DFT results

Within transition-state theory on RPBE//r²SCAN+rVV10, the etch step (*O)SiF3 + HF(g) → *OH + SiF4(g) (HF breaking the last Si-O back bond; once the site has reacted with 3 HF) on siloxane-terminated α-quartz SiO2(0001), bare (A_cell = 1.44 nm²) (remark: r2SCAN+rVV10 missed its lab check on barriers) is found to have a log10 of the rate of crossing the barrier in s⁻¹ (from the gas at 1 Torr, per free site, 25 °C) of -15.5, a log10 of the rate of crossing the barrier in s⁻¹ (from the gas at 1 Torr, per free site, 250 °C) of -8.0 and a log10 of the rate of crossing the barrier in s⁻¹ (from the gas at 1 Torr, per free site, 600 °C) of -3.9. The etch step (*Si)2(*SiCl)SiCl + CF3(g) → (*Si)2SiCl(CF3) + *SiCl• (CF3• breaking the Si-Si dimer bond) on Si(100)-(2×1), with one Cl on each dimer atom (1.18 nm² cell) was studied in transition-state theory on rev-vdW-DF2//r²SCAN+rVV10 (remark: r2SCAN+rVV10 missed its lab check on barriers; a lower path may exist; semilocal DFT tends to lower or remove radicals' barriers), where its log10 of the rate of crossing the barrier in s⁻¹ (from the gas at 1 Torr, per free site, 25 °C) equals -7.7, its log10 of the rate of crossing the barrier in s⁻¹ (from the gas at 1 Torr, per free site, 250 °C) equals -3.8, its log10 of the rate of crossing the barrier in s⁻¹ (from the gas at 1 Torr, per free site, 600 °C) equals -1.5, its log10 of the rate constant of crossing the barrier in s⁻¹ (from the adsorbed state, 25 °C) equals 0.4 and its log10 of the rate constant of crossing the barrier in s⁻¹ (from the adsorbed state, 250 °C) equals 4.9. The etch step (*Ge)SiH(OH)2 + HCl(g) → *GeH + SiHCl(OH)2(g) (HCl breaking the last Si-Ge back bond) on H-terminated Ge(111) (one H per surface Ge atom) (A_cell = 1.25 nm²) was studied in transition-state theory on rev-vdW-DF2//r²SCAN+rVV10 (remark: r2SCAN+rVV10 missed its lab check on barriers), where its log10 of the rate of crossing the barrier in s⁻¹ (from the gas at 1 Torr, per free site, 25 °C) equals -10.9, its log10 of the rate of crossing the barrier in s⁻¹ (from the gas at 1 Torr, per free site, 250 °C) equals -5.4, its log10 of the rate of crossing the barrier in s⁻¹ (from the gas at 1 Torr, per free site, 600 °C) equals -2.3, its log10 of the rate constant of crossing the barrier in s⁻¹ (from the adsorbed state, 25 °C) equals -5.7, its log10 of the rate constant of crossing the barrier in s⁻¹ (from the adsorbed state, 250 °C) equals 1.8 and its log10 of the rate constant of crossing the barrier in s⁻¹ (from the adsorbed state, 600 °C) equals 5.8.